Computed values

formula  symmetry  system  functional  remark  formation energy E_f [eV]
BaOs4Sb12  Im-3  neutral Xe interstitial, 34-atom cell, from the pure elements  BEEF-vdW  doubtful: it includes the strain energy of another functional's geometry  8.01
CaHf3Pd12  P4/mmm  neutral Hf vacancy (site 1 of 2), 32-atom cell, from the pure elements  PET-MAD-S 1.6 (machine-learned potential)  -  4.00
CsNa2CuO2  I4/mmm, #139  neutral missing Na atom, 30-atom cell, from the pure elements  HSE06 hybrid DFT  doubtful: it includes the strain energy of another functional's geometry  2.65
NbNiSi2  P4/nmm  neutral Si-on-Nb antisite, 32-atom cell, from the pure elements  rVV10  doubtful: it includes the strain energy of another functional's geometry  4.17
Ti3CrN4  R-3m, #166  neutral missing Ti atom (site 2 of 2), 32-atom cell, from the pure elements  HSE06 hybrid DFT  doubtful: it includes the strain energy of another functional's geometry  3.25
Nb2F5  Im-3m, #229  neutral missing F atom (site 1 of 2), 42-atom cell, Nb-rich  HSE06 hybrid DFT  doubtful: it includes the strain energy of another functional's geometry  1.11
ordered GaTe0.25Se0.25S0.5  -  neutral S-on-Se antisite defect in a sheet, 32-atom cell, from the pure elements  r2SCAN meta-GGA  doubtful: it includes the strain energy of another functional's geometry  -0.14
CaAu6Si2  P4/mmm, #123  neutral Si-on-Au antisite defect (8-fold site), 36-atom cell, from the pure elements  DFT (PBEsol)  -  0.49